Calculated properties

Pca2₁ HfO2 with 3.12% Mg on cation sites, compensated by vacancies on 1.56% of O sites, -2% biaxial strain relative to the polar phase's (111) plane, lowest-energy orientation for this phase, one Hf31MgO63 SQS cell by r2SCAN+rVV10 => cell volume per cation 32.39 Å^3, average in-plane stress (positive = tensile, negative = compressive) -8.1 GPa
ZnInGaO4 in R3m, V_O, ordered structure, O site coordinated by 1 Ga and 3 Zn, +2 charge state, electron-phonon scattering neglected, defect concentration 1×10²⁰ cm⁻³ by PBEsol (partly with r2SCAN force constants) + T-matrix and Boltzmann transport (remark: the same calculation in r2SCAN missed its lab check on dopants that give free carriers; the defect's scattering is probably a little low; the real, disordered material conducts heat much less well; a lower structure may have been missed; this charge state may not be the stable one) => mean phonon-defect scattering rate τ⁻¹ at a frequency of 0.5 THz 0.088 ns⁻¹, mean phonon-defect scattering rate τ⁻¹ at a frequency of 1 THz 1.3 ns⁻¹, mean phonon-defect scattering rate τ⁻¹ at a frequency of 1.5 THz 7.6 ns⁻¹, mean phonon-defect scattering rate τ⁻¹ at a frequency of 2 THz 66 ns⁻¹, mean phonon-defect scattering rate τ⁻¹ at a frequency of 3 THz 94 ns⁻¹, mean phonon-defect scattering rate τ⁻¹ at a frequency of 4 THz 65 ns⁻¹
WCoB in Pnma, after r2SCAN structural relaxation, unit cell with b < a < c by r2SCAN with spin–orbit coupling => specific Sharvin conductance, (001) plane 0.146 ×10¹⁵ S/m², specific Sharvin conductance, (100) plane 0.154 ×10¹⁵ S/m², specific Sharvin conductance, (010) plane 0.228 ×10¹⁵ S/m², specific Sharvin conductance, (110) plane 0.212 ×10¹⁵ S/m², specific Sharvin conductance, (101) plane 0.158 ×10¹⁵ S/m², specific Sharvin conductance, (011) plane 0.220 ×10¹⁵ S/m²
bare Mo(110), reaction Hf(NMe2)4 → C8H23HfN4* + H* (by C-H scission; Hf(NMe2)4 = tetrakis(dimethylamido)hafnium) at a full inhibitor layer of acetylacetone (enol) (bound by Hacac → C5H7O2* + ½ H2; 3.3 per nm²), 1.54 nm² cell, gas at 10 Pa by transition-state theory on optB88-vdW//r2SCAN+rVV10 (remark: not checked against measurements; a product has no bond to the surface, and might desorb; with estimated vibrations) => log10 of the reverse rate constant in s⁻¹ at 250 °C 1.8
Y-doped wurtzite Al0.67Sc0.33N with Y on 16.7% of cation sites, (0001)-oriented film at 0% biaxial strain, single Al24Sc16Y8N48 special quasirandom structure by r2SCAN+rVV10 (remark: not checked against measurements) => stiffened longitudinal acoustic velocity along c 7.79 km/s
In adatom on freestanding monolayer 1T-PtSe2 by HSE06 hybrid DFT (remark: not checked against measurements) => binding energy of the free neutral atom to the sheet (positive if bound) 1.41 eV
Si, Pt on a lattice site, overall spin moment 0 μB when the defect charge is 0, 1 μB when it is -1 by HSE06 hybrid DFT (remark: the spin is unsure; such values missed their lab check) => relaxation energy in charge state 0, from the equilibrium geometry of charge state -1 0.14 eV, electron–phonon coupling strength (Huang–Rhys factor) in charge state 0, from the geometry of charge state -1 7.8, ħΩ (charge 0, 0/-1 configuration coordinate) 18 meV, relaxation energy in charge state -1, from the equilibrium geometry of charge state 0 0.14 eV, electron–phonon coupling strength (Huang–Rhys factor) in charge state -1, from the geometry of charge state 0 11, ħΩ (charge -1, 0/-1 configuration coordinate) 13 meV
dissociative attachment process e + BOI → I + BO⁻ in the gas phase by r2SCAN-D4//ωB97X-D3(BJ) (remark: not checked against measurements) => thermodynamic energy threshold E_thr at 0 K 1.23 eV
reaction Ru(CH2CHCH2)2(cod)* + H* → Ru(CH2CHCH2)(cod)* + CH3CHCH2* on Ru(0001), cod: 1,5-cyclooctadiene by optB88-vdW//rev-vdW-DF2 (remark: this method puts whole depositions too far uphill) => energy change of the surface reaction, each species adsorbed on its own -1.74 eV
amorphous HfO2 with 6.7 OH per nm², reaction OH* + SiMe3(NHSiMe3) → hmds* + H2O (SiMe3(NHSiMe3) = hexamethyldisilazane), 1.19 nm² cell, gas at 10 Pa by transition-state theory on r2SCAN+rVV10 (remark: this method missed its lab check on sticking probabilities; one patch of a glass that a learned potential made; with estimated vibrations) => log10 of the pre-exponential factor for the reaction from the adsorbed state in s⁻¹ at 250 °C 11.7, log10[k(250 °C)/s⁻¹] for the adsorbed precursor state reacting 2.1
Ta(HN(CH3)2)(N(CH3)2)4(NH) adsorbed on N-terminated ε-TaN(10-11) by optB88-vdW//rev-vdW-DF2 (remark: the same calculation in rev-vdW-DF2 missed its lab check) => formation energy taking Ta(s), CH4(g), NH3(g) and H2(g) as the reference states 4.35 eV
bare NiO(100), etch step *OH + *OH → *O + H2O(g) (H2O forming from OH and a neighbouring OH; once the site has reacted with 2 HCl), 1.38 nm² cell by transition-state theory on rev-vdW-DF2//r2SCAN+rVV10 (remark: not checked against measurements; no Hubbard U; the initial surface may have a lower form) => log10 k for crossing the barrier at 25 °C (k in s⁻¹) -0.1, log10 k for crossing the barrier at 250 °C (k in s⁻¹) 5.6, log10 k for crossing the barrier at 600 °C (k in s⁻¹) 8.6
beta-Ga2O3 in C2/m, Bi on Ga's site, in its lowest form at each charge by HSE06 hybrid DFT (remark: not checked against measurements) => relaxation volume for q = +1, EF at the VBM 13.7 Å^3, defect relaxation volume in charge state +1 at EF = E_CBM 21.1 Å^3
amorphous-state HfF4, ligand transfer F* + Al(CH3)3 → CH3* + AlF(CH3)2, which hands CH3 to a top Hf atom (originally bonded to 6 F), A = 1.39 nm² per surface cell by rev-vdW-DF2//r2SCAN+rVV10 (remark: r2SCAN+rVV10 missed its lab check on barriers; a higher saddle may lie on the way; a lower path may exist; one site of one small amorphous model) => E(TS) − E(adsorbed state) 0.03 eV, transition-state energy relative to the separated reactants -1.16 eV, transition-state energy relative to the adsorbed products 0.18 eV, overall energy barrier, desorption included (largest energy rise from any state to any later state) 1.49 eV
N on O's site in amorphous Ga-Zn oxide (Ga:Zn = 2:1), at an O site originally bonded to Ga at 1.87 Å, Ga at 1.90 Å, Ga at 1.94 Å by r2SCAN meta-GGA (remark: a learned potential made the glass; not checked against measurements, and a related check on crystals missed; a single hole may be bound too weakly; one site in one model) => effective correlation energy U_eff 0.77 eV
Si-O bond breaking by HCl(aq) in SiO2 modeled as a Si(OH)F2-OSiH3 cluster, 3 extra explicit H2O, [preassociated etchant] = 1 M, associative mechanism by ωB97M-V/SMD//B3LYP-D4 (remark: this method missed its lab check) => ΔG‡ at 25 °C (maximum rise in G from the reactants or any prior minimum) 82.1 kJ/mol, common logarithm of the transition-state theory (TST) rate per bond per second with 1 molar pre-associated etchant at 25 °C -1.6